Calculated properties

## Ge1 O3 Sn1 (space group No. 148)
DD-r²SCANH with spin-orbit coupling results
excess of the least direct gap over the band gap by DD-r2SCANH: 1.12 eV

## CsNbF6 (cesium niobium fluoride) (space group No. 148)
DD-r²SCANH with spin-orbit coupling results
excess of the least direct gap over the band gap by DD-r2SCANH: 0.09 eV

## CsLiWO4 (cesium lithium tungsten oxide) (space group No. 82)
DD-r²SCANH with spin-orbit coupling results
excess of the least direct gap over the band gap by DD-r2SCANH: 0.00 eV

## RbSnI2Cl (space group Pnma)
DD-r²SCANH with spin-orbit coupling results
excess of the least direct gap over the band gap by DD-r2SCANH: 0.00 eV

## Cs3 F1 O4 W1 (space group No. 140)
DD-r²SCANH with spin-orbit coupling results
excess of the least direct gap over the band gap by DD-r2SCANH: 0.00 eV

## Cs1 O2 Sb1 (space group No. 15)
DD-r²SCANH with spin-orbit coupling results
excess of the least direct gap over the band gap by DD-r2SCANH: 0.02 eV

## As1 H1 O2 (space group No. 45)
DD-r²SCANH with spin-orbit coupling results
excess of the least direct gap over the band gap by DD-r2SCANH: 0.04 eV

## Cs2 Mg2 O12 S3 (space group No. 143)
DD-r²SCANH with spin-orbit coupling results
excess of the least direct gap over the band gap by DD-r2SCANH: 0.01 eV

## orthorhombic perovskite ScAlO3
DD-r²SCANH results
excess of the least direct gap over the band gap by DD-r2SCANH: 0.18 eV

## α-NbO(PO4)
DD-r²SCANH with spin-orbit coupling results
excess of the least direct gap over the band gap by DD-r2SCANH: 0.24 eV

## GaAl3As4 (space group P3m1)
DD-r²SCANH with spin-orbit coupling results
excess of the least direct gap over the band gap by DD-r2SCANH: 0.00 eV

## LiLa2NbO6 (space group P21/c)
DD-r²SCANH with spin-orbit coupling results
excess of the least direct gap over the band gap by DD-r2SCANH: 0.07 eV

## Li1 O9 P3 Sn1 (space group No. 2)
DD-r²SCANH with spin-orbit coupling results
excess of the least direct gap over the band gap by DD-r2SCANH: 0.15 eV

## gamma-AlO(OH) (space group No. 36)
DD-r²SCANH results
excess of the least direct gap over the band gap by DD-r2SCANH: 0.00 eV

## Ba1 Ca1 N4 O12 (space group No. 82)
DD-r²SCANH with spin-orbit coupling results
excess of the least direct gap over the band gap by DD-r2SCANH: 0.05 eV

## BeSO4 (space group I-4)
DD-r²SCANH results
excess of the least direct gap over the band gap by DD-r2SCANH: 0.31 eV

## Ba1 C2 O6 Zn1 (space group No. 148)
DD-r²SCANH with spin-orbit coupling results
excess of the least direct gap over the band gap by DD-r2SCANH: 0.00 eV

## B3 O6 Sb1 (space group No. 5)
DD-r²SCANH with spin-orbit coupling results
excess of the least direct gap over the band gap by DD-r2SCANH: 0.54 eV

## As1 Cu1 O4 (space group No. 15)
DD-r²SCANH with spin-orbit coupling results
excess of the least direct gap over the band gap by DD-r2SCANH: 0.00 eV

## MgPtF6 (magnesium platinum fluoride) (space group No. 148)
DD-r²SCANH with spin-orbit coupling results
excess of the least direct gap over the band gap by DD-r2SCANH: 0.02 eV

## O8 P2 Sc1 Y1 (space group No. 119)
DD-r²SCANH with spin-orbit coupling results
excess of the least direct gap over the band gap by DD-r2SCANH: 0.20 eV

## B1 O4 Ta1 (space group No. 141)
DD-r²SCANH with spin-orbit coupling results
excess of the least direct gap over the band gap by DD-r2SCANH: 0.04 eV

## ZrCl2 (zirconium chloride) (space group No. 166)
DD-r²SCANH with spin-orbit coupling results
excess of the least direct gap over the band gap by DD-r2SCANH: 0.63 eV

## BaBr2·2H2O (space group No. 129)
DD-r²SCANH with spin-orbit coupling results
excess of the least direct gap over the band gap by DD-r2SCANH: 0.00 eV